Calculated properties

DD-RSH-CAM gives the Ge_C defect in 4H-CSi (at the 2b Wyckoff position with 4 Si nearest neighbours, average distance 1.88 Å) (remark: a charge may not be stable) a transition level above valence band (+2/+1) of 0.19 eV and a transition level below conduction band (+2/+1) of 3.15 eV.

r²SCAN with HSE06 band edges predicts that the Ruᵢ defect in wurtzite InN (No. 186) (remark: an unsure finite-size correction; a lower state may be missing; less sure for a partly filled d or f shell; this method missed its lab check) has a transition level above valence band (+3/+2) of 0.44 eV and a transition level below conduction band (+3/+2) of 0.24 eV.

r2SCAN gives interstitial W in diamond cubic Si (Fd-3m) (net spin 1 μB at charge +1 and 0 μB at charge 0) (remark: this method missed its lab check) a transition level above valence band (+1/0) of 0.12 eV and a transition level below conduction band (+1/0) of 0.65 eV. Experimentally, Si (Fd-3m) has a defect level above the valence band of 0.4 eV (for W, donor, probably interstitial) and a defect level above the valence band of 0.4 eV (for W, donor, interstitial W, DLTS).

G₀W₀@r²SCAN + r²SCAN+rVV10 relaxation energies gives the H_Se defect in AsGeSe (No. 52) (remark: not converged with the cell's size; not checked against measurements) a transition level above valence band (+1/0) of 1.12 eV and a transition level above valence band (0/-1) of 1.37 eV.

HSE06 predicts that the Li_W defect in 2H-S₂W (remark: a less sure level) has a transition level above valence band (0/-1) of 0.21 eV, a transition level below conduction band (0/-1) of 1.38 eV, a transition level above valence band (-1/-2) of 1.00 eV and a transition level below conduction band (-1/-2) of 0.59 eV.

r2SCAN predicts that the Sb_C defect in cubic diamond (C) (ground-state configuration in each charge state) (remark: one charge would lose its carrier to a band) has a transition level above valence band (+1/0) of 4.44 eV, a pressure coefficient of the transition level's height above the valence band (+1/0) of 5 meV/GPa and a pressure coefficient of the transition level's depth below the conduction band (+1/0) of 0 meV/GPa.

HSE06 predicts that interstitial P in HfSiO4 (I41/amd) (remark: a lower state may be missing; the host's gap may be too narrow; this method missed its lab check) has a transition level above valence band (+3/+1) of 3.77 eV, a transition level below conduction band (+3/+1) of 3.45 eV, a transition level above valence band (+1/-1) of 4.36 eV, a transition level below conduction band (+1/-1) of 2.86 eV, a transition level above valence band (-1/-3) of 5.24 eV and a transition level below conduction band (-1/-3) of 1.97 eV.

HSE06 gives the Cr_Ba defect in tetragonal BaO₃Ti (remark: the perfect host is probably unstable at 0 K; less sure for a partly filled d or f shell; the host's gap is unsure; this method missed its lab check) a transition level above valence band (+3/+1) of 1.32 eV, a transition level below conduction band (+3/+1) of 2.04 eV, a transition level above valence band (+1/0) of 2.22 eV and a transition level below conduction band (+1/0) of 1.14 eV.